DFT results

We ran LAK on r2SCAN geometries on an O atom (bonded to 3 In and 1 Ga; 3.06 Å from the defect) at interstitial H (charge +1; as a hydroxyl; nearest metals Zn at 2.4 Å, Zn at 2.4 Å, In at 2.7 Å, In at 2.7 Å and In at 2.7 Å) in amorphous InGaZnO4 of low density (5.24 g/cm³) (remark: such values missed their lab check; a learned potential made the glass) and found that its quadrupole coupling C_Q of ¹⁷O is -2.20 MHz.